Calculations on La3WO6Cl3 (P63/m) with r2SCAN shifted to the HSE06 gap yield an energy at which direct absorption first reaches 1 per micrometre of 4.62 eV, a computed onset energy in excess of the band gap Eg of 0.06 eV, an energy at which direct absorption first reaches 10 per micrometre of 4.94 eV, a direct contribution to the absorption coefficient at 589 nm of 0.00 per μm and a maximum theoretical PV efficiency for a 0.5-micrometer-thick absorber (direct absorption only) of 0.0 %.
With r2SCAN shifted to the HSE06 gap, we obtain for K(H2SO4)(HSO4) (No. 14) an energy at which direct absorption first reaches 1 per micrometre of 9.04 eV, a computed onset energy in excess of the band gap Eg of 1.31 eV, an energy at which direct absorption first reaches 10 per micrometre of 9.92 eV, a direct contribution to the absorption coefficient at 589 nm of 0.00 per μm and a maximum theoretical PV efficiency for a 0.5-micrometer-thick absorber (direct absorption only) of 0.0 %.
Calculations on C2H8MnN10 (No. 4) with r2SCAN+rVV10 shifted to the HSE06 gap yield an energy at which direct absorption first reaches 1 per micrometre of 4.30 eV, a computed onset energy in excess of the band gap Eg of 0.08 eV, an energy at which direct absorption first reaches 10 per micrometre of 4.39 eV, a direct contribution to the absorption coefficient at 589 nm of 0.00 per μm and a maximum theoretical PV efficiency for a 0.5-micrometer-thick absorber (direct absorption only) of 0.0 %.
With r2SCAN shifted to the HSE06 gap, we obtain for Na2SrMg(PO4)2 (No. 14) an energy at which direct absorption first reaches 1 per micrometre of 7.79 eV, a computed onset energy in excess of the band gap Eg of 0.68 eV, an energy at which direct absorption first reaches 10 per micrometre of 8.85 eV, a direct contribution to the absorption coefficient at 589 nm of 0.00 per μm and a maximum theoretical PV efficiency for a 0.5-micrometer-thick absorber (direct absorption only) of 0.0 %.
Calculations on CuPtF6 (No. 9) with r2SCAN shifted to the HSE06 gap yield an energy at which direct absorption first reaches 1 per micrometre of 3.63 eV, a computed onset energy in excess of the band gap Eg of 0.01 eV, an energy at which direct absorption first reaches 10 per micrometre of 3.67 eV, a direct contribution to the absorption coefficient at 589 nm of 0.00 per μm and a maximum theoretical PV efficiency for a 0.5-micrometer-thick absorber (direct absorption only) of 0.7 %.
Calculations on C6H14N4 (C2/c) with r2SCAN+rVV10 shifted to the HSE06 gap yield an energy at which direct absorption first reaches 1 per micrometre of 4.29 eV, a computed onset energy in excess of the band gap Eg of 0.07 eV, an energy at which direct absorption first reaches 10 per micrometre of 4.30 eV, a direct contribution to the absorption coefficient at 589 nm of 0.00 per μm and a maximum theoretical PV efficiency for a 0.5-micrometer-thick absorber (direct absorption only) of 0.0 %.
Calculations on Ba3Fe2HfO8 (No. 164) with r2SCAN+U shifted to the HSE06 gap yield an energy at which direct absorption first reaches 1 per micrometre of 4.29 eV, a computed onset energy in excess of the band gap Eg of 0.12 eV, an energy at which direct absorption first reaches 10 per micrometre of 4.84 eV, a direct contribution to the absorption coefficient at 589 nm of 0.00 per μm and a maximum theoretical PV efficiency for a 0.5-micrometer-thick absorber (direct absorption only) of 0.0 %.
Calculations on Zn3Ga2(SeO3)6 (No. 14) with r2SCAN shifted to the HSE06 gap yield an energy at which direct absorption first reaches 1 per micrometre of 5.68 eV, a computed onset energy in excess of the band gap Eg of 0.08 eV, an energy at which direct absorption first reaches 10 per micrometre of 5.91 eV, a direct contribution to the absorption coefficient at 589 nm of 0.00 per μm and a maximum theoretical PV efficiency for a 0.5-micrometer-thick absorber (direct absorption only) of 0.0 %.
With r2SCAN+U shifted to the HSE06 gap, we obtain for Li4CoGeO6 (C2) an energy at which direct absorption first reaches 1 per micrometre of 2.93 eV, a computed onset energy in excess of the band gap Eg of 0.07 eV, an energy at which direct absorption first reaches 10 per micrometre of 3.58 eV, a direct contribution to the absorption coefficient at 589 nm of 0.00 per μm and a maximum theoretical PV efficiency for a 0.5-micrometer-thick absorber (direct absorption only) of 4.8 %.
Calculations on NaCaYCdF8 (I-4m2) with r2SCAN shifted to the HSE06 gap yield an energy at which direct absorption first reaches 1 per micrometre of 8.09 eV, a computed onset energy in excess of the band gap Eg of 0.60 eV, an energy at which direct absorption first reaches 10 per micrometre of 8.43 eV, a direct contribution to the absorption coefficient at 589 nm of 0.00 per μm and a maximum theoretical PV efficiency for a 0.5-micrometer-thick absorber (direct absorption only) of 0.0 %.
Calculations on C9H8O2S (No. 4) with r2SCAN+rVV10 shifted to the HSE06 gap yield an energy at which direct absorption first reaches 1 per micrometre of 4.35 eV, a computed onset energy in excess of the band gap Eg of 0.07 eV, an energy at which direct absorption first reaches 10 per micrometre of 4.45 eV, a direct contribution to the absorption coefficient at 589 nm of 0.00 per μm and a maximum theoretical PV efficiency for a 0.5-micrometer-thick absorber (direct absorption only) of 0.0 %.
With r2SCAN shifted to the HSE06 gap, we obtain for BaYb2O4 (Pnma) an energy at which direct absorption first reaches 1 per micrometre of 4.73 eV, a computed onset energy in excess of the band gap Eg of 0.20 eV, an energy at which direct absorption first reaches 10 per micrometre of 4.95 eV, a direct contribution to the absorption coefficient at 589 nm of 0.00 per μm and a maximum theoretical PV efficiency for a 0.5-micrometer-thick absorber (direct absorption only) of 0.0 %.
Calculations on MnPaSbO6 (P-31c) with r2SCAN+U shifted to the HSE06 gap yield an energy at which direct absorption first reaches 1 per micrometre of 4.15 eV, a computed onset energy in excess of the band gap Eg of 0.18 eV, an energy at which direct absorption first reaches 10 per micrometre of 4.76 eV, a direct contribution to the absorption coefficient at 589 nm of 0.00 per μm and a maximum theoretical PV efficiency for a 0.5-micrometer-thick absorber (direct absorption only) of 0.0 %.
With r2SCAN shifted to the HSE06 gap, we obtain for LiAsO3 (No. 15) an energy at which direct absorption first reaches 1 per micrometre of 5.50 eV, a computed onset energy in excess of the band gap Eg of 0.19 eV, an energy at which direct absorption first reaches 10 per micrometre of 6.08 eV, a direct contribution to the absorption coefficient at 589 nm of 0.00 per μm and a maximum theoretical PV efficiency for a 0.5-micrometer-thick absorber (direct absorption only) of 0.0 %.
With r2SCAN shifted to the HSE06 gap, we obtain for Ca2CeF8 (No. 12) an energy at which direct absorption first reaches 1 per micrometre of 3.92 eV, a computed onset energy in excess of the band gap Eg of 0.04 eV, an energy at which direct absorption first reaches 10 per micrometre of 4.34 eV, a direct contribution to the absorption coefficient at 589 nm of 0.00 per μm and a maximum theoretical PV efficiency for a 0.5-micrometer-thick absorber (direct absorption only) of 0.1 %.
With r2SCAN+U shifted to the HSE06 gap, we obtain for Li2FeSiO4 (Pnma) an energy at which direct absorption first reaches 1 per micrometre of 4.09 eV, a computed onset energy in excess of the band gap Eg of 0.34 eV, an energy at which direct absorption first reaches 10 per micrometre of 5.64 eV, a direct contribution to the absorption coefficient at 589 nm of 0.00 per μm and a maximum theoretical PV efficiency for a 0.5-micrometer-thick absorber (direct absorption only) of 0.0 %.
With r2SCAN+U shifted to the HSE06 gap, we obtain for FrGdMo2O8 (No. 164) an energy at which direct absorption first reaches 1 per micrometre of 5.59 eV, a computed onset energy in excess of the band gap Eg of 0.06 eV, an energy at which direct absorption first reaches 10 per micrometre of 5.77 eV, a direct contribution to the absorption coefficient at 589 nm of 0.00 per μm and a maximum theoretical PV efficiency for a 0.5-micrometer-thick absorber (direct absorption only) of 0.0 %.
With r2SCAN+rVV10 shifted to the HSE06 gap, we obtain for C9H16B10O (No. 2) an energy at which direct absorption first reaches 1 per micrometre of 4.77 eV, a computed onset energy in excess of the band gap Eg of 0.01 eV, an energy at which direct absorption first reaches 10 per micrometre of 4.77 eV, a direct contribution to the absorption coefficient at 589 nm of 0.00 per μm and a maximum theoretical PV efficiency for a 0.5-micrometer-thick absorber (direct absorption only) of 0.0 %.
With r2SCAN shifted to the HSE06 gap, we obtain for NH4Ge3O4(BO4) (No. 2) an energy at which direct absorption first reaches 1 per micrometre of 5.95 eV, a computed onset energy in excess of the band gap Eg of 0.65 eV, an energy at which direct absorption first reaches 10 per micrometre of 6.61 eV, a direct contribution to the absorption coefficient at 589 nm of 0.00 per μm and a maximum theoretical PV efficiency for a 0.5-micrometer-thick absorber (direct absorption only) of 0.0 %.
With r2SCAN+rVV10 shifted to the HSE06 gap, we obtain for C2H10AlB5N2O10 (No. 7) an energy at which direct absorption first reaches 1 per micrometre of 7.82 eV, a computed onset energy in excess of the band gap Eg of 0.62 eV, an energy at which direct absorption first reaches 10 per micrometre of 8.98 eV, a direct contribution to the absorption coefficient at 589 nm of 0.00 per μm and a maximum theoretical PV efficiency for a 0.5-micrometer-thick absorber (direct absorption only) of 0.0 %.
With r2SCAN+rVV10 shifted to the HSE06 gap, we obtain for HgH4TeO6 (No. 33) an energy at which direct absorption first reaches 1 per micrometre of 4.54 eV, a computed onset energy in excess of the band gap Eg of 0.53 eV, an energy at which direct absorption first reaches 10 per micrometre of 5.53 eV, a direct contribution to the absorption coefficient at 589 nm of 0.00 per μm and a maximum theoretical PV efficiency for a 0.5-micrometer-thick absorber (direct absorption only) of 0.0 %.
Calculations on CsNaSnF6 (No. 149) with r2SCAN shifted to the HSE06 gap yield an energy at which direct absorption first reaches 1 per micrometre of 8.18 eV, a computed onset energy in excess of the band gap Eg of 0.34 eV, an energy at which direct absorption first reaches 10 per micrometre of 8.55 eV, a direct contribution to the absorption coefficient at 589 nm of 0.00 per μm and a maximum theoretical PV efficiency for a 0.5-micrometer-thick absorber (direct absorption only) of 0.0 %.
With r2SCAN shifted to the HSE06 gap, we obtain for Sn(SO4)2 (No. 14) an energy at which direct absorption first reaches 1 per micrometre of 5.46 eV, a computed onset energy in excess of the band gap Eg of 0.55 eV, an energy at which direct absorption first reaches 10 per micrometre of 6.21 eV, a direct contribution to the absorption coefficient at 589 nm of 0.00 per μm and a maximum theoretical PV efficiency for a 0.5-micrometer-thick absorber (direct absorption only) of 0.0 %.
With r2SCAN shifted to the HSE06 gap, we obtain for Li2HgSnF8 (No. 65) an energy at which direct absorption first reaches 1 per micrometre of 5.53 eV, a computed onset energy in excess of the band gap Eg of 0.72 eV, an energy at which direct absorption first reaches 10 per micrometre of 6.91 eV, a direct contribution to the absorption coefficient at 589 nm of 0.00 per μm and a maximum theoretical PV efficiency for a 0.5-micrometer-thick absorber (direct absorption only) of 0.0 %.
Calculations on Ac2NI2Cl (No. 72) with r2SCAN+rVV10 shifted to the HSE06 gap yield an energy at which direct absorption first reaches 1 per micrometre of 4.39 eV, a computed onset energy in excess of the band gap Eg of 0.78 eV, an energy at which direct absorption first reaches 10 per micrometre of 4.78 eV, a direct contribution to the absorption coefficient at 589 nm of 0.00 per μm and a maximum theoretical PV efficiency for a 0.5-micrometer-thick absorber (direct absorption only) of 0.0 %.
With r2SCAN+rVV10 shifted to the HSE06 gap, we obtain for C8H6O4 (No. 14) an energy at which direct absorption first reaches 1 per micrometre of 3.81 eV, a computed onset energy in excess of the band gap Eg of 0.17 eV, an energy at which direct absorption first reaches 10 per micrometre of 3.95 eV, a direct contribution to the absorption coefficient at 589 nm of 0.00 per μm and a maximum theoretical PV efficiency for a 0.5-micrometer-thick absorber (direct absorption only) of 0.2 %.
With r2SCAN+rVV10 shifted to the HSE06 gap, we obtain for C2H6O6Zn (No. 14) an energy at which direct absorption first reaches 1 per micrometre of 6.79 eV, a computed onset energy in excess of the band gap Eg of 0.26 eV, an energy at which direct absorption first reaches 10 per micrometre of 7.67 eV, a direct contribution to the absorption coefficient at 589 nm of 0.00 per μm and a maximum theoretical PV efficiency for a 0.5-micrometer-thick absorber (direct absorption only) of 0.0 %.
Calculations on AcBeGaO4 (No. 82) with r2SCAN shifted to the HSE06 gap yield an energy at which direct absorption first reaches 1 per micrometre of 5.48 eV, a computed onset energy in excess of the band gap Eg of 0.14 eV, an energy at which direct absorption first reaches 10 per micrometre of 6.61 eV, a direct contribution to the absorption coefficient at 589 nm of 0.00 per μm and a maximum theoretical PV efficiency for a 0.5-micrometer-thick absorber (direct absorption only) of 0.0 %.
With r2SCAN+rVV10 shifted to the HSE06 gap, we obtain for C4H8CuO6 (P-1) an energy at which direct absorption first reaches 1 per micrometre of 4.21 eV, a computed onset energy in excess of the band gap Eg of 0.04 eV, an energy at which direct absorption first reaches 10 per micrometre of 4.42 eV, a direct contribution to the absorption coefficient at 589 nm of 0.00 per μm and a maximum theoretical PV efficiency for a 0.5-micrometer-thick absorber (direct absorption only) of 0.0 %.
Calculations on C19H18ClNO (No. 2) with r2SCAN+rVV10 shifted to the HSE06 gap yield an energy at which direct absorption first reaches 1 per micrometre of 3.72 eV, a computed onset energy in excess of the band gap Eg of 0.03 eV, an energy at which direct absorption first reaches 10 per micrometre of 4.22 eV, a direct contribution to the absorption coefficient at 589 nm of 0.00 per μm and a maximum theoretical PV efficiency for a 0.5-micrometer-thick absorber (direct absorption only) of 0.5 %.
With r2SCAN+U shifted to the HSE06 gap, we obtain for CaFeSn(PO4)3 (R3c) an energy at which direct absorption first reaches 1 per micrometre of 4.22 eV, a computed onset energy in excess of the band gap Eg of 0.15 eV, an energy at which direct absorption first reaches 10 per micrometre of 4.38 eV, a direct contribution to the absorption coefficient at 589 nm of 0.00 per μm and a maximum theoretical PV efficiency for a 0.5-micrometer-thick absorber (direct absorption only) of 0.0 %.
With r2SCAN shifted to the HSE06 gap with spin–orbit coupling, we obtain for Li2AgBiCl6 (R3) an energy at which direct absorption first reaches 1 per micrometre of 3.63 eV, a computed onset energy in excess of the band gap Eg of 0.21 eV, an energy at which direct absorption first reaches 10 per micrometre of 3.63 eV, a direct contribution to the absorption coefficient at 589 nm of 0.00 per μm and a maximum theoretical PV efficiency for a 0.5-micrometer-thick absorber (direct absorption only) of 0.7 %.